Computed values

WNiRh (Amm2), 1 + 1 superlattice / r2SCAN / average distance between Ni and its 12 nearest neighbours 2.653 Å
Pt₂Ni₃Co₃ (Pmmm), SL with (m, n) = (1, 1) / PBEsol / average distance between Ni and its 12 nearest neighbours 2.549 Å
Ir2Co3Ni3 (Pmm2), 1 + 1 superlattice / r2SCAN / average distance between Ni and its 12 nearest neighbours 2.556 Å
Nb2NiPt (Pmm2), 3 + 3 superlattice / r2SCAN / average distance between Ni and its 12 nearest neighbours 2.738 Å